DFT results

formula  case  functional  remark  quadrupole coupling C_Q of ¹⁷O [MHz]
amorphous InGaZnO4 (cooled at 3 K/ps)  O atom (bonded to 1 In, 1 Ga and 2 Zn; 3.16 Å from the defect) at an O vacancy (charge 0; the missing O was bonded to 2 In, 1 Ga and 1 Zn; nearest metals Ga at 1.5 Å, Zn at 1.8 Å, In at 2.0 Å, In at 2.5 Å and Zn at 3.3 Å)  HSE06 on r2SCAN geometries  such values missed their lab check; a learned potential made the glass  3.04